When an isolated neutral Xe–W atom pair (Xe → W (at rest), vs. E_lab, classical scattering on the repulsive part of V(r), lowest state found) is calculated with scalar-relativistic r²SCAN (remark: not checked against measurements), the nuclear stopping power per unit atomic number density at 171 eV is 499 eV Å², the nuclear stopping power per unit atomic number density at 514 eV is 954 eV Å², the nuclear stopping power per unit atomic number density at 1714 eV is 1800 eV Å² and the nuclear stopping power per unit atomic number density at 5143 eV is 3030 eV Å².

When an isolated neutral Fe–Kr atom pair (Kr → Fe (at rest), vs. E_lab, classical scattering on the repulsive part of V(r), lowest state found) is calculated with scalar-relativistic r²SCAN (remark: not checked against measurements), the nuclear stopping power per unit atomic number density at 250 eV is 461 eV Å², the nuclear stopping power per unit atomic number density at 750 eV is 857 eV Å², the nuclear stopping power per unit atomic number density at 2501 eV is 1550 eV Å² and the nuclear stopping power per unit atomic number density at 7502 eV is 2340 eV Å².

When an isolated pair of neutral Sn and Pt atoms (lowest electronic state found, classical scattering by the repulsive part of the potential, Sn striking Pt at rest, by laboratory energy) is calculated with scalar-relativistic r²SCAN (remark: not checked against measurements), the nuclear stopping power per unit atomic number density at 161 eV is 428 eV Å², the nuclear stopping power per unit atomic number density at 483 eV is 852 eV Å², the nuclear stopping power per unit atomic number density at 1609 eV is 1640 eV Å² and the nuclear stopping power per unit atomic number density at 4826 eV is 2770 eV Å².

We ran scalar-relativistic r²SCAN on an isolated neutral Ar–Sc atom pair (Ar → Sc (at rest), vs. E_lab, classical scattering on the repulsive part of V(r), lowest state found) (remark: not checked against measurements) and found that its nuclear stopping power per unit atomic number density at 189 eV is 336 eV Å², its nuclear stopping power per unit atomic number density at 567 eV is 565 eV Å², its nuclear stopping power per unit atomic number density at 1889 eV is 883 eV Å² and its nuclear stopping power per unit atomic number density at 5666 eV is 1170 eV Å².

When an isolated pair of neutral C and I atoms (lowest electronic state found, classical scattering by the repulsive part of the potential, I striking C at rest, by laboratory energy) is calculated with scalar-relativistic r²SCAN (remark: not checked against measurements), the nuclear stopping power per unit atomic number density at 1157 eV is 563 eV Å², the nuclear stopping power per unit atomic number density at 3470 eV is 941 eV Å², the nuclear stopping power per unit atomic number density at 11566 eV is 1470 eV Å² and the nuclear stopping power per unit atomic number density at 34697 eV is 1890 eV Å².

When an isolated neutral Rh–Bi atom pair (Rh → Bi (at rest), vs. E_lab, classical scattering on the repulsive part of V(r), lowest state found) is calculated with scalar-relativistic r²SCAN (remark: not checked against measurements), the nuclear stopping power per unit atomic number density at 149 eV is 380 eV Å², the nuclear stopping power per unit atomic number density at 448 eV is 751 eV Å², the nuclear stopping power per unit atomic number density at 1492 eV is 1440 eV Å² and the nuclear stopping power per unit atomic number density at 4477 eV is 2420 eV Å².

When an isolated pair of neutral As and Pd atoms (lowest electronic state found, classical scattering by the repulsive part of the potential, As striking Pd at rest, by laboratory energy) is calculated with scalar-relativistic r²SCAN (remark: not checked against measurements), the nuclear stopping power per unit atomic number density at 170 eV is 362 eV Å², the nuclear stopping power per unit atomic number density at 511 eV is 713 eV Å², the nuclear stopping power per unit atomic number density at 1704 eV is 1300 eV Å² and the nuclear stopping power per unit atomic number density at 5112 eV is 2060 eV Å².

We ran scalar-relativistic r²SCAN on an isolated pair of neutral Br and W atoms (lowest electronic state found, classical scattering by the repulsive part of the potential, Br striking W at rest, by laboratory energy) (remark: not checked against measurements) and found that its nuclear stopping power per unit atomic number density at 143 eV is 298 eV Å², its nuclear stopping power per unit atomic number density at 430 eV is 572 eV Å², its nuclear stopping power per unit atomic number density at 1435 eV is 1070 eV Å² and its nuclear stopping power per unit atomic number density at 4304 eV is 1780 eV Å².

We ran scalar-relativistic r²SCAN on an isolated pair of neutral Be and B atoms (lowest electronic state found, classical scattering by the repulsive part of the potential, B striking Be at rest, by laboratory energy) (remark: not checked against measurements) and found that its nuclear stopping power per unit atomic number density at 220 eV is 96.6 eV Å², its nuclear stopping power per unit atomic number density at 660 eV is 119 eV Å², its nuclear stopping power per unit atomic number density at 2199 eV is 125 eV Å² and its nuclear stopping power per unit atomic number density at 6598 eV is 97.8 eV Å².

We ran scalar-relativistic r²SCAN on an isolated neutral Al–Nb atom pair (Al → Nb (at rest), vs. E_lab, classical scattering on the repulsive part of V(r), lowest state found) (remark: not checked against measurements) and found that its nuclear stopping power per unit atomic number density at 129 eV is 170 eV Å², its nuclear stopping power per unit atomic number density at 387 eV is 294 eV Å², its nuclear stopping power per unit atomic number density at 1290 eV is 470 eV Å² and its nuclear stopping power per unit atomic number density at 3871 eV is 667 eV Å².

We ran scalar-relativistic r²SCAN on an isolated neutral As–Y atom pair (Y → As (at rest), vs. E_lab, classical scattering on the repulsive part of V(r), lowest state found) (remark: not checked against measurements) and found that its nuclear stopping power per unit atomic number density at 219 eV is 494 eV Å², its nuclear stopping power per unit atomic number density at 656 eV is 901 eV Å², its nuclear stopping power per unit atomic number density at 2187 eV is 1590 eV Å² and its nuclear stopping power per unit atomic number density at 6560 eV is 2540 eV Å².

When an isolated neutral W–Pt atom pair (W → Pt (at rest), vs. E_lab, classical scattering on the repulsive part of V(r), lowest state found) is calculated with scalar-relativistic r²SCAN (remark: not checked against measurements), the nuclear stopping power per unit atomic number density at 194 eV is 509 eV Å², the nuclear stopping power per unit atomic number density at 583 eV is 1050 eV Å², the nuclear stopping power per unit atomic number density at 1942 eV is 2130 eV Å² and the nuclear stopping power per unit atomic number density at 5827 eV is 3780 eV Å².

When an isolated neutral Co–Os atom pair (Co → Os (at rest), vs. E_lab, classical scattering on the repulsive part of V(r), lowest state found) is calculated with scalar-relativistic r²SCAN (remark: not checked against measurements), the nuclear stopping power per unit atomic number density at 131 eV is 188 eV Å², the nuclear stopping power per unit atomic number density at 393 eV is 376 eV Å², the nuclear stopping power per unit atomic number density at 1310 eV is 740 eV Å² and the nuclear stopping power per unit atomic number density at 3929 eV is 1250 eV Å².

We ran scalar-relativistic r²SCAN on an isolated neutral C–Ru atom pair (Ru → C (at rest), vs. E_lab, classical scattering on the repulsive part of V(r), lowest state found) (remark: not checked against measurements) and found that its nuclear stopping power per unit atomic number density at 941 eV is 411 eV Å², its nuclear stopping power per unit atomic number density at 2824 eV is 766 eV Å², its nuclear stopping power per unit atomic number density at 9415 eV is 1230 eV Å² and its nuclear stopping power per unit atomic number density at 28244 eV is 1620 eV Å².

When an isolated neutral H–La atom pair (La → H (at rest), vs. E_lab, classical scattering on the repulsive part of V(r), lowest state found) is calculated with scalar-relativistic r²SCAN (remark: not checked against measurements), the nuclear stopping power per unit atomic number density at 13880 eV is 268 eV Å², the nuclear stopping power per unit atomic number density at 41641 eV is 368 eV Å², the nuclear stopping power per unit atomic number density at 138803 eV is 444 eV Å² and the nuclear stopping power per unit atomic number density at 416409 eV is 439 eV Å².

We ran scalar-relativistic r²SCAN on an isolated neutral P–Ir atom pair (Ir → P (at rest), vs. E_lab, classical scattering on the repulsive part of V(r), lowest state found) (remark: not checked against measurements) and found that its nuclear stopping power per unit atomic number density at 721 eV is 672 eV Å², its nuclear stopping power per unit atomic number density at 2162 eV is 1290 eV Å², its nuclear stopping power per unit atomic number density at 7206 eV is 2300 eV Å² and its nuclear stopping power per unit atomic number density at 21617 eV is 3520 eV Å².

When an isolated neutral Kr–Te atom pair (Te → Kr (at rest), vs. E_lab, classical scattering on the repulsive part of V(r), lowest state found) is calculated with scalar-relativistic r²SCAN (remark: not checked against measurements), the nuclear stopping power per unit atomic number density at 252 eV is 659 eV Å², the nuclear stopping power per unit atomic number density at 757 eV is 1210 eV Å², the nuclear stopping power per unit atomic number density at 2523 eV is 2210 eV Å² and the nuclear stopping power per unit atomic number density at 7568 eV is 3450 eV Å².

We ran scalar-relativistic r²SCAN on an isolated neutral Co–W atom pair (Co → W (at rest), vs. E_lab, classical scattering on the repulsive part of V(r), lowest state found) (remark: not checked against measurements) and found that its nuclear stopping power per unit atomic number density at 132 eV is 189 eV Å², its nuclear stopping power per unit atomic number density at 396 eV is 379 eV Å², its nuclear stopping power per unit atomic number density at 1321 eV is 749 eV Å² and its nuclear stopping power per unit atomic number density at 3962 eV is 1260 eV Å².

We ran scalar-relativistic r²SCAN on an isolated neutral Mg–Ta atom pair (Mg → Ta (at rest), vs. E_lab, classical scattering on the repulsive part of V(r), lowest state found) (remark: not checked against measurements) and found that its nuclear stopping power per unit atomic number density at 113 eV is 90.5 eV Å², its nuclear stopping power per unit atomic number density at 340 eV is 158 eV Å², its nuclear stopping power per unit atomic number density at 1134 eV is 269 eV Å² and its nuclear stopping power per unit atomic number density at 3403 eV is 407 eV Å².

We ran scalar-relativistic r²SCAN on an isolated pair of neutral Na and Al atoms (lowest electronic state found, classical scattering by the repulsive part of the potential, Na striking Al at rest, by laboratory energy) (remark: not checked against measurements) and found that its nuclear stopping power per unit atomic number density at 185 eV is 213 eV Å², its nuclear stopping power per unit atomic number density at 556 eV is 361 eV Å², its nuclear stopping power per unit atomic number density at 1852 eV is 487 eV Å² and its nuclear stopping power per unit atomic number density at 5556 eV is 581 eV Å².

When an isolated neutral Cs–Hf atom pair (Cs → Hf (at rest), vs. E_lab, classical scattering on the repulsive part of V(r), lowest state found) is calculated with scalar-relativistic r²SCAN (remark: not checked against measurements), the nuclear stopping power per unit atomic number density at 174 eV is 510 eV Å², the nuclear stopping power per unit atomic number density at 523 eV is 965 eV Å², the nuclear stopping power per unit atomic number density at 1745 eV is 1810 eV Å² and the nuclear stopping power per unit atomic number density at 5234 eV is 3050 eV Å².

When an isolated neutral Si–Co atom pair (Co → Si (at rest), vs. E_lab, classical scattering on the repulsive part of V(r), lowest state found) is calculated with scalar-relativistic r²SCAN (remark: not checked against measurements), the nuclear stopping power per unit atomic number density at 310 eV is 381 eV Å², the nuclear stopping power per unit atomic number density at 930 eV is 701 eV Å², the nuclear stopping power per unit atomic number density at 3098 eV is 1150 eV Å² and the nuclear stopping power per unit atomic number density at 9295 eV is 1590 eV Å².

When an isolated neutral Sr–Sb atom pair (Sb → Sr (at rest), vs. E_lab, classical scattering on the repulsive part of V(r), lowest state found) is calculated with scalar-relativistic r²SCAN (remark: not checked against measurements), the nuclear stopping power per unit atomic number density at 239 eV is 647 eV Å², the nuclear stopping power per unit atomic number density at 717 eV is 1180 eV Å², the nuclear stopping power per unit atomic number density at 2390 eV is 2160 eV Å² and the nuclear stopping power per unit atomic number density at 7169 eV is 3410 eV Å².

When an isolated pair of neutral W and Bi atoms (lowest electronic state found, classical scattering by the repulsive part of the potential, Bi striking W at rest, by laboratory energy) is calculated with scalar-relativistic r²SCAN (remark: not checked against measurements), the nuclear stopping power per unit atomic number density at 214 eV is 653 eV Å², the nuclear stopping power per unit atomic number density at 641 eV is 1270 eV Å², the nuclear stopping power per unit atomic number density at 2137 eV is 2480 eV Å² and the nuclear stopping power per unit atomic number density at 6410 eV is 4310 eV Å².